Computed values

Calculations on H4PbNCl3 (R3) (at 4 GPa) with r2SCAN meta-GGA yield a lattice constant a of 7.226 Å, a lattice constant c of 10.43 Å, a density of 3.501 g/cm³, a mean distance to the nearest neighbour of 1.585 Å, a shortest distance from N to its first shell of neighbours of 1.022 Å and a longest distance from N to its first shell of neighbours of 1.032 Å. Calculations on NaMg4Sb3 (P4/mmm) (at 2 GPa) with r2SCAN meta-GGA (remark: doubtful: two programs disagree under PBEsol) yield a lowest optical phonon at the zone centre (negative if imaginary) of -31.73 cm⁻¹. With HSE06 hybrid DFT, we obtain for LaNi3Zn2 (P6/mmm) a density of states within about 0.2 eV of the Fermi level of 0.302 states/eV per atom. With B1WC, we obtain for Zn2Sn2S3Se (Cm) a computed smallest direct gap of 2.054 eV. Calculations on La2CdAl7 (P4mm) with PET-OMAD-S (machine-learned potential) yield an elastic constant C44 of 18.76 GPa, a Poisson's ratio (Hill average) of 0.354, a longitudinal speed of sound in a polycrystal of 4.527 km/s, a transverse speed of sound in a polycrystal of 2.152 km/s and an elastic Debye temperature of 261.2 K. Calculations on ZrLiSi (P-6m2) with GGA-PBEsol yield a lowest optical phonon at the zone centre (negative if imaginary) of 175.5 cm⁻¹. Calculations on RbLiGeF6 (P312) with GGA-PBEsol yield a lowest optical phonon at the zone centre (negative if imaginary) of 64.44 cm⁻¹, a mean electronic relative permittivity of 1.938, a long-wavelength refractive index (mean over directions) of 1.392 and a birefringence (extraordinary less ordinary index) of -0.005. Calculations on Zr2N2O (I4/mmm) (+1.6% (001) biaxial strain) with TASK yield a computed smallest direct gap of 2.641 eV. With PET-MAD-S 1.6 (machine-learned potential), we obtain for YRhC2 (Amm2) (ε_[010] = +2%, uniaxial) (remark: without LO-TO splitting) a highest zone-center phonon frequency of 1405 cm-1. With rVV10, we obtain for H6O2ICl (R3m) a bulk modulus of 13 GPa. Calculations on Ca3Ag2Cu (Cmmm) with LAK yield a density of states within about 0.2 eV of the Fermi level of 0.706 states/eV per atom. Calculations on indium sulphide (Pbcn) with HSE06 hybrid DFT yield a lowest optical phonon at the zone centre (negative if imaginary) of 60.38 cm⁻¹. Calculations on Tl4SiGe3P4 (Cm) with optB86b-vdW yield a computed band gap of 0.00 eV. With PET-OMat-S (machine-learned potential), we obtain for Ga4Al2Sb3As3 (P-4m2) a formation energy of -0.23 eV/atom. Calculations on In3Al2N2P3 (R3m) (ε_[1-100] = +1.2%, uniaxial) with r2SCAN meta-GGA yield a volume of 19.4 Å³/atom. With optB88-vdW, we obtain for Ta3VW4 (Cmmm) (remark: doubtful: it includes the strain energy of another functional's geometry) a formation energy of -0.06 eV/atom.